Calculated properties

We ran rev-vdW-DF2 with HSE06 band edges on a substitutional sulfur dopant (SC) in C (carbon) [Fd-3m, no. 227] (chemical potentials referenced to the elemental phases) (remark: not checked against measurements) and found that its defect formation energy at mid-gap is 9.96 eV and its most stable charge state with the Fermi level at midgap is 1 e.

When interstitial Cr in Si2ON2 [Cmc21] (with the pure elements as reservoirs) is calculated with HSE06 hybrid DFT (remark: a lower state may be missing; a hybrid suits this metal reservoir poorly; not checked against measurements), the defect formation energy at mid-gap is 2.18 eV, the most stable charge state with the Fermi level at midgap is 1 e, the formation energy in the +2 charge state with the Fermi level at the valence band maximum is -3.26 eV, the formation energy in the +1 charge state with the Fermi level at the valence band maximum is -1.12 eV, the formation energy in the -1 charge state with the Fermi level at the valence band maximum is 9.21 eV and the formation energy in the -3 charge state with the Fermi level at the valence band maximum is 21.60 eV.

When Sb on W's site in WO3 [P21/c] (with the pure elements as reservoirs) is calculated with rev-vdW-DF2 with HSE06 band edges (remark: not checked against measurements), the defect formation energy at mid-gap is 5.27 eV and the most stable charge state with the Fermi level at midgap is -1 e.

When As on O's site in HfZrO4 [P-1] (an ordered alloy, on the 2i site with 1 Hf + 2 Zr + 1 O neighbours at a mean 2.20 Å, with the pure elements as reservoirs) is calculated with HSE06 hybrid DFT (remark: not checked against measurements), the defect formation energy at mid-gap is 7.90 eV, the most stable charge state with the Fermi level at midgap is 3 e, the formation energy in the +3 charge state with the Fermi level at the valence band maximum is -0.27 eV, the formation energy in the +1 charge state with the Fermi level at the valence band maximum is 5.29 eV and the formation energy in the -1 charge state with the Fermi level at the valence band maximum is 12.40 eV.

We ran HSE06 hybrid DFT on the ruthenium interstitial (Ru_i) in ζ-niobium pentoxide (chemical potentials referenced to the elemental phases) (remark: a lower state may be missing; a hybrid suits this metal reservoir poorly; not checked against measurements) and found that its defect formation energy at mid-gap is -1.20 eV, its most stable charge state with the Fermi level at midgap is 3 e, its formation energy in the +5 charge state with the Fermi level at the valence band maximum is -10.88 eV, its formation energy in the +4 charge state with the Fermi level at the valence band maximum is -9.38 eV, its formation energy in the +3 charge state with the Fermi level at the valence band maximum is -7.46 eV and its formation energy in the +2 charge state with the Fermi level at the valence band maximum is -5.20 eV.

We ran r²SCAN with HSE06 band edges on the palladium interstitial (Pd_i) in zinc-blende silicon carbide (chemical potentials referenced to the elemental phases) (remark: a lower state may be missing; not checked against measurements) and found that its defect formation energy at mid-gap is 7.72 eV and its most stable charge state with the Fermi level at midgap is 1 e.

We ran r²SCAN with HSE06 band edges on a strontium-for-hafnium substitution (SrHf) in m-hafnium oxide (chemical potentials referenced to the elemental phases) (remark: not checked against measurements) and found that its defect formation energy at mid-gap is 4.69 eV and its most stable charge state with the Fermi level at midgap is -2 e.

When interstitial As in monoclinic ZrO2 [P21/c] (in the growth that favours it most, with chemical potentials relative to the elements of 0 eV for As) is calculated with r²SCAN with HSE06 band edges (remark: a lower state may be missing; not checked against measurements), the defect formation energy at mid-gap is 3.73 eV.

We ran r²SCAN with HSE06 band edges on a germanium-for-zinc substitution (GeZn) in zinc-blende ZnSe [F-43m, no. 216] (chemical potentials referenced to the elemental phases) (remark: not checked against measurements) and found that its defect formation energy at mid-gap is 2.40 eV and its most stable charge state with the Fermi level at midgap is 1 e.

We ran rev-vdW-DF2 with HSE06 band edges on a tantalum-for-magnesium substitution (TaMg) in rutile magnesium fluoride [P42/mnm, no. 136] (chemical potentials referenced to the elemental phases) (remark: an unsure finite-size correction; not checked against measurements) and found that its defect formation energy at mid-gap is 4.29 eV and its most stable charge state with the Fermi level at midgap is 2 e.

We ran rev-vdW-DF2 with HSE06 band edges on interstitial Cu in 2H-WSe2 [P63/mmc] (with the pure elements as reservoirs) (remark: a lower state may be missing; not checked against measurements) and found that its defect formation energy at mid-gap is 1.52 eV and its most stable charge state with the Fermi level at midgap is 1 e.

When the silicon interstitial (Si_i) in wurtzite cadmium sulfide [P63mc, no. 186] (chemical potentials referenced to the elemental phases) is calculated with r²SCAN+rVV10 with HSE06 band edges (remark: a lower state may be missing; not checked against measurements), the defect formation energy at mid-gap is 2.22 eV and the most stable charge state with the Fermi level at midgap is 2 e.

We ran rev-vdW-DF2 with HSE06 band edges on the tungsten interstitial (W_i) in cubic strontium titanate [Pm-3m, no. 221] (chemical potentials referenced to the elemental phases) (remark: a lower state may be missing; an unsure finite-size correction; not checked against measurements) and found that its defect formation energy at mid-gap is 1.09 eV and its most stable charge state with the Fermi level at midgap is 6 e.

We ran HSE06 hybrid DFT on interstitial Cu in α-quartz GeO2 [P3121] (with the pure elements as reservoirs) (remark: a lower state may be missing; not checked against measurements) and found that its defect formation energy at mid-gap is 0.40 eV, its most stable charge state with the Fermi level at midgap is 1 e, its formation energy in the +2 charge state with the Fermi level at the valence band maximum is -4.64 eV, its formation energy in the +1 charge state with the Fermi level at the valence band maximum is -2.52 eV and its formation energy in the 0 charge state with the Fermi level at the valence band maximum is 3.09 eV.

When a chlorine-for-sulfur substitution (ClS) in 2H-tungsten disulfide [P63/mmc, no. 194] (chemical potentials referenced to the elemental phases) is calculated with rev-vdW-DF2 with HSE06 band edges (remark: not checked against measurements), the defect formation energy at mid-gap is 1.19 eV and the most stable charge state with the Fermi level at midgap is 1 e.

We ran rev-vdW-DF2 with HSE06 band edges on Ti on Sc's site in ScAl7N8 [Cm] (an ordered alloy, with the pure elements as reservoirs) (remark: not checked against measurements) and found that its defect formation energy at mid-gap is -0.04 eV and its most stable charge state with the Fermi level at midgap is 1 e.

We ran HSE06 hybrid DFT on a substitutional erbium dopant (ErSi) in diamond cubic silicon [Fd-3m, no. 227] (chemical potentials referenced to the elemental phases) (remark: the guest's 4f shell is frozen; not checked against measurements) and found that its defect formation energy at mid-gap is 2.58 eV, its most stable charge state with the Fermi level at midgap is -1 e and its formation energy in the -1 charge state with the Fermi level at the valence band maximum is 3.16 eV.

When the zinc interstitial (Zn_i) in wurtzite aluminum nitride (growth conditions chosen to minimise the dopant's formation energy, Zn chemical potential 0 eV referenced to the element) is calculated with r²SCAN with HSE06 band edges (remark: a lower state may be missing; not checked against measurements), the defect formation energy at mid-gap is 6.19 eV.

We ran r²SCAN with HSE06 band edges on a nickel-for-gallium substitution (NiGa) in zinc-blende gallium phosphide [F-43m, no. 216] (chemical potentials referenced to the elemental phases) (remark: not checked against measurements) and found that its defect formation energy at mid-gap is 1.25 eV and its most stable charge state with the Fermi level at midgap is -1 e.

We ran rev-vdW-DF2 with HSE06 band edges on the magnesium interstitial (Mg_i) in LiNbO3-type lithium tantalate (chemical potentials referenced to the elemental phases) (remark: a lower state may be missing; the guest may have taken a host atom's site; not checked against measurements) and found that its defect formation energy at mid-gap is -3.63 eV and its most stable charge state with the Fermi level at midgap is 2 e.

When Fe on Ga's site in ZnInGaO4 [R3m] (with the pure elements as reservoirs) is calculated with r²SCAN with HSE06 band edges (remark: not checked against measurements), the defect formation energy at mid-gap is 1.23 eV and the most stable charge state with the Fermi level at midgap is 0.00 e.

We ran HSE06 hybrid DFT on a tantalum-for-boron substitution (TaB) in BN (boron nitride) [F-43m, no. 216] (chemical potentials referenced to the elemental phases) (remark: a hybrid suits this metal reservoir poorly; not checked against measurements) and found that its defect formation energy at mid-gap is 10.45 eV, its most stable charge state with the Fermi level at midgap is 1 e, its formation energy in the +2 charge state with the Fermi level at the valence band maximum is 5.11 eV, its formation energy in the +1 charge state with the Fermi level at the valence band maximum is 7.56 eV and its formation energy in the 0 charge state with the Fermi level at the valence band maximum is 11.49 eV.

We ran rev-vdW-DF2 with HSE06 band edges on a palladium-for-germanium substitution (PdGe) in zinc-blende GeSi (chemical potentials referenced to the elemental phases) (remark: not checked against measurements) and found that its defect formation energy at mid-gap is 0.75 eV and its most stable charge state with the Fermi level at midgap is 0.00 e.

We ran rev-vdW-DF2 with HSE06 band edges on the carbon interstitial (C_i) in cristobalite-like germanium diselenide [I-42d, no. 122] (chemical potentials referenced to the elemental phases) (remark: a lower state may be missing; not checked against measurements) and found that its defect formation energy at mid-gap is 2.76 eV and its most stable charge state with the Fermi level at midgap is 0.00 e.